Computed values

Task: estimate the r2SCAN+rVV10 result for one He atom in densified SiO2 glass (most stable site in a single supercell, center 2.76 Å from the nearest unperturbed host atom, shortest guest–host distance d(He–O) = 2.78 Å, static) (remark: the glass is a bond-switching model).
Answer: harmonic wavenumber of the guest with the glass held still (highest mode) 170 cm-1, harmonic wavenumber of the guest with the glass held still (2nd highest mode) 130 cm-1 and harmonic wavenumber of the guest with the glass held still (3rd highest mode) 100 cm-1